Computed values

Q: What does DFT-PBE give for PbMgSSe in P4/mmm?
A: The density ρ is 5.737 g cm⁻³, the mean nearest-neighbour distance is 2.868 Å, the a is 4.158 Å, the lattice parameter c is 5.736 Å and the mean bond length between the Mg site and its 6 nearest neighbours is 2.916 Å.

Q: What does DFT-PBE give for monoclinic In₂Al₃BN₆ in Cm, monoclinic?
A: The density ρ is 4.909 g cm⁻³, the mean nearest-neighbour distance is 1.840 Å, the a is 11.71 Å, the lattice constant b is 3.164 Å, the lattice parameter c is 7.665 Å and the conventional-cell β is 105.0 deg.

Task: estimate the DFT-r2SCAN result for rock-salt GeC in Fm-3m, cubic (-1.5% biaxial strain in the (001) plane).
Answer: density ρ 6.947 g cm⁻³, mean nearest-neighbour distance 2.142 Å, smallest first-neighbour distance of carbon 2.142 Å, longest C–neighbour distance in the first coordination sphere 2.206 Å and lattice strain perpendicular to the (001) planes 1.450 %

Task: estimate the DFT-PBE result for orthorhombic ZrTaMn in Imma, orthorhombic.
Answer: density ρ 10.43 g cm⁻³, mean nearest-neighbour distance 2.719 Å, a 5.240 Å, lattice constant b 5.560 Å, lattice parameter c 7.148 Å and mean bond length between the Ta site and its 12 nearest neighbours 2.874 Å

Task: estimate the DFT-PBEsol result for hexagonal AgSn in P-6m2, hexagonal.
Answer: density ρ 8.791 g cm⁻³, mean nearest-neighbour distance 2.957 Å, a 3.309 Å, lattice parameter c 4.515 Å and mean bond length between the Sn site and its 12 nearest neighbours 3.133 Å

Task: estimate the DFT-PBEsol result for rhombohedral MgZn₅Se₆ in R3, rhombohedral.
Answer: density ρ 4.952 g cm⁻³, mean nearest-neighbour distance 2.452 Å, a 6.964 Å, lattice parameter c 19.76 Å and mean bond length between the Se site and its 4 nearest neighbours 2.466 Å

Q: What does DFT-PBE give for rhombohedral Sn₃O in R-3c, rhombohedral?
A: The density ρ is 6.773 g cm⁻³, the mean nearest-neighbour distance is 2.494 Å, the a is 5.788 Å, the lattice parameter c is 18.86 Å and the mean bond length between the Sn site and its 2 nearest neighbours is 2.494 Å.

Q: What does DFT-r2SCAN give for tetragonal MgZn₃Bi₂S in P4/mmm, tetragonal?
A: The density ρ is 6.190 g cm⁻³, the mean nearest-neighbour distance is 2.736 Å, the a is 5.759 Å, the lattice parameter c is 5.423 Å and the mean bond length between the Bi site and its 6 nearest neighbours is 2.823 Å.